Calculated properties

At the r²SCAN level, a pair made of an Y substitutional on Al and an O substitutional on N (Y_{Al}–O_{N}) in wurtzite AlN (charge state +1) (remark: such values missed their lab check, which had only other elements) shows an average change in aluminum 2p binding energy from its perfect-crystal value for 3 atoms 2.4 Å from the defect center (initial-state approximation) of 1.03 eV, a defect-induced change in the 2p binding energy of one aluminum atom 3.4 Å from the center of the defect (initial-state model, relative to the perfect crystal) of 0.41 eV and a defect-induced change in the 2p binding energy of one aluminum atom 4.7 Å from the center of the defect (initial-state model, relative to the perfect crystal) of 0.71 eV.

According to r²SCAN, an O atom (bonded to 1 In, 1 Ga and 2 Zn; 2.80 Å from the defect) at an O vacancy with one H 2.2 Å away (charge -1; as H on metal; the missing O was bonded to 1 In, 1 Ga and 2 Zn; the metals nearest to the vacant site are Ga at 1.7 Å, Zn at 1.8 Å, Zn at 2.3 Å, In at 2.4 Å and Zn at 2.9 Å) in a-InGaZnO4 obtained at a quenching rate of 3 K ps⁻¹ (remark: not checked against measurements; a learned potential made the glass; metals trap two of the electrons, and in HSE06 such forms are almost never as stable as charge +1; without the cell's charged background, about 0.2 eV higher per unit of positive charge; with the core hole its sign may differ) has an O 1s binding energy shift in the initial-state approximation, relative to the O mean in the pristine film of 0.54 eV and an initial-state chemical shift of the O 1s XPS binding energy from the same atom's defect-free value of 0.23 eV.

According to DD-PBE0 on HSE06 geometries, a pair made of an interstitial H atom and a Ba substitutional on Hf (H_{i}–Ba_{Hf}) in monoclinic HfO2 in P2_1/c (charge 0, spin 1/2, about C1 symmetry, nucleus: Hf with 7 O at 1.98 to 2.35 Å, 2.28 Å from the atom with the most spin) (remark: this charge is never the stable one) has a N↑ − N↓ in the atom's Voronoi cell of -0.012 electrons.

According to r²SCAN+rVV10, the reaction Zr* + 4 F* + 2 Hdmae(g) → ZrF2(dmae)2(g) + 2 HF(g) (dmae = 2-dimethylaminoethoxide) at the added Zr atom (originally bonded to 6 F) on β-ZrF4(100) with one added ZrF4 unit (A = 1.54 nm² per surface cell) (remark: this method missed its lab check on which materials etch) has a total reaction energy per atom removed of 1.74 eV.

At the RPBE level, the isolated Ag adatom on Re(0001) at an A step (square microfacet) (remark: the same calculation in r2SCAN+rVV10 missed its lab check on barriers) shows an upper-terrace surface diffusion activation energy, hop mechanism of 0.086 eV, an edge-diffusion activation barrier at the lower step edge (hop mechanism) of 0.276 eV, an Ea for step descent by hopping (initial state at the upper step edge) of 0.199 eV and an EES (hopping), descent saddle relative to terrace saddle of 0.110 eV.

At the r²SCAN level, an isolated Ir atom dissolved in bond-switching-generated amorphous SiO2 of standard density (net charge 0, mean of per-cell minimum-energy sites) (remark: not checked against measurements; the glass is a bond-switching model) shows an insertion energy relative to bulk Ir of 4.68 eV and a solution energy referenced to the isolated Ir atom of -2.43 eV.

According to RPBE//r²SCAN+rVV10, the etch step (*Ge)2(*GeBr)GeBr + NH3(g) → (*Ge)2(*GeBr)Ge(NH2) + HBr(g) (NH3 replacing Br) on Ge(100)-(2×1), with one Br on each dimer atom (1.28 nm² cell) (remark: not checked against measurements) has an initial-state adsorption energy Ead (negative for binding) of 0.66 eV, an overall reaction energy (isolated reactants to isolated products) of 0.68 eV, a reaction energy from separated reactants to adsorbed products of 0.75 eV and a desorption energy E_des of the volatile product of -0.07 eV.

According to RPBE on r²SCAN geometries, Hf diffusion by exchange with a vacancy in cubic Au in Fm-3m (on the Au sublattice, in a pair with one Au vacancy) (remark: the same calculation in r2SCAN missed its lab check on differences between solutes) has a Q with thermal equilibrium vacancies of 1.59 eV and an activation energy of diffusion at a fixed vacancy concentration of 1.31 eV.

At the r²SCAN molecular dynamics level, one impact of a neutral 25 eV Cl atom on MoS2 (monolayer) (incidence along the surface normal, lateral distance 1.44 Å to one S at the top and 1.89 Å to another S at the top, slab temperature 0 K, at peak projectile force) (remark: the total energy wasn't well conserved; one trajectory, not a mean) shows an E_kin of the projectile of 14.11 eV.

According to HSE06 on r²SCAN+rVV10 geometries, La,P co-doped antipolar orthorhombic Pbca HfO2 with 9.38% La and 9.38% P on the cation sites (unstressed, disorder represented by a single Hf26La3P3O64 quasirandom cell) (remark: not checked against measurements) has a calculated energy gap (counting any defect levels) of 5.3 eV.

According to ωB97X-D3(BJ), the formation of W(SiCl2CH3)(CH3)5 from W(CH3)6 and SiCl2 via gas-phase insertion has a separation in the product of the tungsten and carbon atoms whose bond was cleaved of 4.00 angstrom, a BO_Mayer(W–C) of the broken bond in the product of 0.00, a distance between the newly bonded W and Si atoms in the product of 2.49 angstrom, a Mayer bond order between the newly bonded W and Si atoms in the product of 0.93, a distance between the newly bonded Si and C atoms in the product of 1.87 angstrom and a Mayer bond order between the newly bonded Si and C atoms in the product of 1.18.

At the DD-PBE0 on HSE06 geometries level, a pair made of a Sc substitutional on Hf and an Al substitutional on Zr (Sc_{Hf}–Al_{Zr}) in HfZrO4 in Pc (polar orthorhombic phase, Hf and Zr in alternate (001) planes, charge -1, spin 1/2, about C1 symmetry, nucleus: Zr with 7 O at 2.01 to 2.41 Å, 2.41 Å from the atom with the most spin) (remark: this charge is never the stable one; the isotropic part lacks core polarization) shows a b(⁹¹Zr) (axial hf coupling, A∥ = a + 2b) of 0.23 MHz.